Calculations on the silicon–titanium complex (Si_Ga–Ti_Ga) in β-Ga2O3 (C2/m) (charge +1, spin 1/2, on the Ga site with 4 O at a mean 1.84 Å and the Ga site with 6 O at a mean 2.00 Å, about Cs symmetry, nucleus: O with 2 Ga at 1.82 to 1.93 Å and 1 Ti at 2.00 Å, 2.0 Å from the atom with the most spin, mean of 2 alike) with HSE06 hybrid DFT yield a l = 1 component of the spin population in the atom's PAW sphere of -0.003 electrons.
Calculations on the etch step (*Si)SiBr3 + Br(g) → *Si• + SiBr4(g) (Br• breaking the last Si-Si back bond; once the site has reacted with 2 HBr) on silicon (100)-(2×1) with a single hydrogen on each dimer atom (surface area of 1.18 nm² per cell) with r2SCAN+rVV10 (remark: without the halogen atom's spin-orbit coupling) yield a ΔZPE of the transition state relative to the separated reactants of -0.01 eV, a ZPE correction to E_ads before reaction of 0 eV and a ΔZPE of reaction (separated reactants → separated products) of 0.00 eV.